DFT results

When the (10-10) surface of TiTa3N4 in P-6m2 is calculated with r2SCAN meta-GGA, the surface energy is 2.51 J/m2.
We ran DFT (PBEsol) on the (01-15) surface of SrScHf2N4 in R-3m and found that its surface energy is 1.58 J/m2.
When the orthorhombic CuZn23O24(011) surface in Cmmm, #65 is calculated with r2SCAN meta-GGA, the surface energy is 0.91 J/m2.
When the cubic pyrochlore yttrium pyrogermanate(331) surface is calculated with DFT (PBEsol) (remark: may be polar), the surface energy is 1.53 J/m2.